According to hybrid DFT (HSE06), Rh$_{3}$In$_{4}$ in R-3m (remark: doubtful: it includes the strain energy of another functional's geometry) has an enthalpy of formation of -0.6 eV/atom.
At the DFT (r2SCAN) level, Ga$_{2}$Al$_{3}$P$_{4}$As in Imm2 shows an enthalpy of formation of -0.6 eV/atom.
At the DFT (r2SCAN) level, HfMoB$_{4}$ in P6/mmm shows an enthalpy of formation of -0.7 eV/atom.
According to PET-OMat-S (machine-learned potential), Mg5CdTeS2Se3 in Pmm2 has an enthalpy of formation of -1.1 eV/atom.
At the TM level, Ca$_{2}$Si$_{3}$GeO$_{10}$ in P-1 (remark: doubtful: it includes the strain energy of another functional's geometry) shows an enthalpy of formation of -2.8 eV/atom.
According to DFT (PBEsol), Al$_{7}$N$_{2}$P$_{4}$As in R3m has an enthalpy of formation of -0.5 eV/atom.
At the DFT (r2SCAN) level, Tl$_{3}$OI in Pm-3m shows an enthalpy of formation of -0.5 eV/atom.
According to DFT (r2SCAN), Al$_{4}$GaSb$_{4}$As in Imm2 has an enthalpy of formation of -0.3 eV/atom.
At the hybrid DFT (HSE06) level, NbMo$_{2}$C$_{2}$ in R-3m shows an enthalpy of formation of -0.3 eV/atom.
At the DFT (PBEsol) level, Hf$_{4}$InGaN$_{2}$ in P-6m2 shows an enthalpy of formation of -1.2 eV/atom.
According to DFT (r2SCAN), Li2CuNi5 in I4/mmm has an enthalpy of formation of 0.1 eV/atom.
At the hybrid DFT (HSE06) level, CsZnInBr$_{5}$Cl in P1 shows an enthalpy of formation of -1.3 eV/atom.
According to DFT (r2SCAN), Sr$_{2}$CaPt$_{3}$Si$_{6}$ in C2/m has an enthalpy of formation of -0.8 eV/atom.
At the MACE-MPA-0 (machine-learned potential) level, MgPdAgIn in F-43m shows an enthalpy of formation of -0.4 eV/atom.
At the rVV10 level, Hg3GeS4 in P1 shows an enthalpy of formation of -0.3 eV/atom.
According to vdW-DF3-opt1, Ba$_{2}$AgAs in R-3m has an enthalpy of formation of -0.7 eV/atom.
According to N12, InGaV$_{2}$O$_{8}$ in C2/m has an enthalpy of formation of -2.0 eV/atom.
According to r²SCAN+D3(BJ), Li$_{2}$LaYTe$_{4}$ in P2/m (remark: doubtful: it includes the strain energy of another functional's geometry) has an enthalpy of formation of -1.6 eV/atom.
At the DFT (PBEsol) level, Ba2SnF8 in C2/m shows an enthalpy of formation of -3.3 eV/atom.
According to BEEF-vdW, Sc$_{2}$TeS in P6$_{3}$/mmc has an enthalpy of formation of -1.5 eV/atom.
At the r²SCAN+SOC level, Al6AsPS4 in C2/m shows an enthalpy of formation of -0.6 eV/atom.
According to hybrid DFT (HSE06), RbTlCu$_{2}$I$_{4}$ in I222 has an enthalpy of formation of -0.8 eV/atom.
At the DFT (r2SCAN) level, CaZnAgIn in F-43m shows an enthalpy of formation of -0.3 eV/atom.
At the DFT (PBEsol) level, BeZn3Se3Te in P3m1 shows an enthalpy of formation of -0.6 eV/atom.